At the r2SCAN meta-GGA level, BaCuSbSe3 [P21/m] shows a volume per atom of 27.4 Å³ per atom. According to r2SCAN50, MgLiCuSnSe4 [I-4] has a volume per atom of 24.4 Å³ per atom. At the DFT-LDA level, Ir3Si [I4/mcm] (remark: doubtful: it includes the strain energy of another functional's geometry) shows a ΔE_f of -0.40 eV/atom. Measurements on Ir3Si (I4/mcm) find a formation enthalpy of -36.7 kcal/mol (298 K). According to HSE06 hybrid DFT, TaRu2Cu [Fm-3m] has a near-Fermi-level density of states (DOS, window half-width ≈ 0.2 eV) of 1.045 states/eV per atom and a Fermi-surface average of v_F of 3.273 10⁵ m/s. According to HSE06 hybrid DFT, CsRb2I3 [P-3m1] (remark: without LO-TO splitting) has a top zone-centre optical mode of 85 1/cm. At the DFT (PBEsol) level, Ga2Al2AsP3 [P3m1] shows a minimum optical phonon frequency ω_min at the Γ point (imaginary modes negative) of 57.14 1/cm. According to DFT (PBEsol), indium(III) antimonide (uniaxially strained by +2.4% along [001]) has a minimum optical phonon frequency ω_min at the Γ point (imaginary modes negative) of 170.7 1/cm, a lattice thermal conductivity (κ_xx + κ_yy + κ_zz)/3 at 300 K of 13.71 W/mK, a phonon thermal conductivity κ_ph in the plane normal to c at 300 K of 13.56 W/mK, a κ_L,c(300 K) of 14.00 W/mK and an average lattice thermal conductivity of the isotopically pure crystal at 300 K of 13.79 W/mK. As measured, unstrained InSb (F-43m) has a thermal conductivity of 0.17 W/(cm K) (273 K), a thermal conductivity of 0.165 W/(cm K) (298 K) and a thermal conductivity of 0.18 W/(cm K) (300 K). According to DD-PBE0, Ba2TiSnO6 [C2/m] (at the lattice parameters of Ba2PbSnO6) has a calculated VBM–CBM gap of 3.71 eV. At the WC level, Cs2MnF2Cl4 [I4/mmm] (remark: doubtful) shows a m_h* (harmonic average over directions) of 1.503 m_0. According to DFT (PBEsol), BaSrCu2As2 [P-3m1] has a bulk elastic modulus of 62 GPa. At the GW (G0W0 from HSE06) level, BaSrScNbO6 [Cm] (+0.5% (001) biaxial strain) shows a calculated VBM–CBM gap of 4.91 eV. At the HSE06 hybrid DFT level, Zn5S2SeTe2 [R3m] (+1% uniaxial strain along [1-100]) shows an average Poisson strain of -0.272 %.